At the hybrid DFT (HSE06) level, Mg on Si's site next to a vacancy of C in 4H-SiC [P63mc] (on the hexagonal site of C and the quasi-cubic site of Si, net spin 1 μB at charge -1 and 0 μB at charge -2, in a metastable form at charge -1) (remark: such barriers missed their lab check, and real ones can be far lower) shows a classical capture barrier from the configuration-coordinate curves (electron capture at charge -1) of 0.01 eV and a Marcus capture barrier (electron capture at charge -1) of 0.01 eV.

According to hybrid DFT (HSE06), H_i defect in amorphous In-Ga-Zn oxide, cation ratio In:Ga:Zn = 1:1:2 (mean over 3 sites with 3 Zn around the hydroxyl's O) (remark: a learned potential made the glass; not checked against measurements) has a lowest single-hop barrier (charge +1, the proton moves to another O) of 0.65 eV.

According to r2SCAN+rVV10, the reaction PhSH → SPh* + H* (by S-H scission, with the H going to the surface's N; PhSH = benzenethiol) on pristine (100) surface of TiN (1.16 nm² surface unit cell) (remark: not checked against measurements) has a reaction energy (from the separated reactants to the adsorbed products) of -1.52 eV.

At the transition-state theory on r2SCAN+rVV10 level, the reaction SiH2Cl2(g) → SiHCl2* + H* (dissociative adsorption; SiHCl2 goes to the Ge atom and H to the Si atom) at neighbouring atoms of two dimers in one row (bare Si and bare Ge) on clean Si(001)-(2×1) surface (surface cell area 2.36 nm²) (remark: this method missed its lab check on barriers; the path was followed in a higher electronic state) shows a log10 of the rate constant of crossing the barrier in s⁻¹ (from the adsorbed state, 800 °C) of 10.2 and a log10 of the rate constant of crossing the barrier in s⁻¹ (from the adsorbed state, 1000 °C) of 10.4.

According to PBE0-D3(BJ)//ωB97X-D3(BJ), dissociative electron attachment to gas-phase TaCl₃(OH) forming OH⁻ and TaCl₃ (remark: not checked against measurements; a ground state's spin is unsure) has a thermochemical threshold energy at 0 K of 3.27 eV.

According to hybrid DFT (HSE06), In on Sn's site beside a vacancy of S in free-standing monolayer 1T-SnS2 (remark: such sites, shapes and spins missed their lab check) has a net spin moment (charge +1) of 0.0 μB, a distance from the In atom to its nearest neighbour, S (charge +1) of 2.48 Å, a Bader charge of the In atom (charge +1) of 1.39 e, a net spin moment (charge 0) of 1 μB, a distance from the In atom to its nearest neighbour, S (charge 0) of 2.49 Å and a Bader charge of the In atom (charge 0) of 1.39 e.

At the BEEF-vdW on rescaled rev-vdW-DF2 geometries level, As in place of one W atom in the top plane of the W(110) surface (remark: the same calculation in rev-vdW-DF2 missed its lab check on pure metals) shows a substitution energy (As taken from gaseous AsH3 minus 3/2 H2, W returned to solid W) of -1.88 eV and a segregation energy (from the like site 4.4 Å deep, negative if this site is favored) of -2.92 eV.

According to harmonic transition-state theory on RPBE//rev-vdW-DF2, the decomposition of surface-bound SiI₃OH to surface-bound SiI₃ and OH on silicon-terminated tetragonal MoSi₂(112) (remark: only an estimate, as no saddle converged; further bonds break past the saddle) has a log10 of the backward rate constant in s⁻¹ (300 °C, per site at unit coverages) of 1.1 and a log10 of the reaction probability per collision from the gas (300 °C) of -7.8.

According to RPBE//rev-vdW-DF2, acac(ads) + HCOOH(ads) → Hacac(ads) + HCOO(ads) on Ir(111) (Hacac: acetylacetone (enol), acac: acetylacetonate) has an activation barrier from the separately adsorbed reactants of 0.16 eV.

According to binary-encounter-Bethe (BEB) theory on Hartree-Fock orbitals with an ωB97M-V threshold, gaseous Al(SiH3) (name: (silyl)aluminium) (remark: not checked against measurements) has a total electron-impact ionization cross section at 50 eV of 9.28 Å², a total electron-impact ionization cross section at 70 eV of 8.84 Å², a total electron-impact ionization cross section at 100 eV of 7.87 Å², a total electron-impact ionization cross section at 200 eV of 5.51 Å², a total electron-impact ionization cross section at 500 eV of 2.94 Å² and a total electron-impact ionization cross section at 1000 eV of 1.72 Å².

At the ωB97M-V//r2SCAN+rVV10 level, the reaction C6H4N3* + H2O → benzotriazole + OH* at a full inhibitor layer of benzotriazole (bound by benzotriazole + NH2* → C6H4N3* + NH3; 3.4 per nm²) on a-Si₃N₄ surface bearing 4.3 NH₂ groups and 4.3 NH groups per nm² (1.16 nm² surface unit cell) (remark: r2SCAN+rVV10 missed its lab check on layers' densities and losses; its edge-sharing tetrahedra may be unusually reactive; one patch of a glass that a learned potential made; the saddle covers only part of the step; the slab has a lower form; the top comes before the co-reactant splits) shows an activation barrier (from the adsorbed state) of 1.72 eV and a transition-state energy (relative to the separated reactants) of 1.12 eV.

According to DFT (r2SCAN), polar orthorhombic (Pca21) HfO₂ with Al on 6.25% of the cation sites and compensating vacancies on 1.56% of the O sites (ε = +1% (biaxial), (001) film, Hf₃₀Al₂O₆₃ SQS supercell, uniform P reversal along the tetragonal-mediated path) (remark: not checked against measurements; the tetragonal structure is no minimum here, so the path may pass by others) has a switching barrier of 38.6 meV per formula unit, an energy of the reversed state relative to the start, with the dopants left in place of 33.7 meV per formula unit and a spontaneous polarization (half the charge switched along c) of 37.8 μC/cm².

According to ωB97M-V//ωB97X-D3(BJ), CF₃CFCF₂CF₂CF₃⁻ formation by electron attachment to gas-phase C₅F₁₂ with loss of a neutral fluorine atom (parent molecule: perfluoropentane) (remark: not checked against measurements) has a thermochemical threshold energy at 0 K of 2.12 eV.

At the transition-state theory on r2SCAN+rVV10 level, the reaction HfCp(NMe2)3 → C11H22HfN3* + H* (by C-H scission; HfCp(NMe2)3 = (cyclopentadienyl)tris(dimethylamido)hafnium) at a full inhibitor layer of butyl(dimethylamino)dimethylsilane (bound by SiMe2(nBu)(NMe2) → SiC8H20N* + ½ H2; 1.3 per nm²), less one molecule per cell, on Cu(111) (clean surface) (A = 1.48 nm², P = 10 Pa) (remark: not checked against measurements; assumes that the H is carried off; with estimated vibrations) shows a log10 of the net rate per site in s⁻¹, ignoring competing reactions (150 °C) of 4.1, a log10 of the net rate per site in s⁻¹, ignoring competing reactions (250 °C) of 3.9 and a log10 of the net rate per site in s⁻¹, ignoring competing reactions (350 °C) of 3.2.

According to transition-state theory on HSE06-D3(BJ)//r2SCAN+rVV10, the reaction [C8H17S]* + MoCl5 → Cl* + [C8H17S]MoCl4 at a full inhibitor layer of 1-octanethiol (bound by OctSH + OH* → C8H17S* + H2O; 4.5 per nm²) on a-Al₂O₃ with a surface OH coverage of 7.2 per nm² (A = 1.11 nm², P = 10 Pa) (remark: not checked against measurements; from a constrained structure, not a true saddle; its electronic state is in doubt; one patch of a glass that a learned potential made; the slab has a lower form; the top may be a constrained point on the way into the layer; with estimated vibrations) has a Arrhenius activation energy of the reaction from the adsorbed state (400 °C) of 0.56 eV and a log10 of the rate constant of the reaction from the adsorbed state in s⁻¹ (400 °C) of 8.0.

According to PBEsol on r2SCAN+rVV10 geometries, a substrate-free HfO₂ film 5 cation layers thick, cut parallel to the (111) plane of the cubic Fm-3m crystal (at +1.5% biaxial strain, bare, held to its symmetry) (remark: not checked against measurements; keeps its phase only while its symmetry is held) has a surface energy (mean of both faces, relative to the equally strained crystal) of 1.18 J/m², an energy relative to the bulk monoclinic (P21/c) phase without strain of 550.2 meV per cation and a magnitude of the difference between its faces' vacuum levels of 0.00 eV.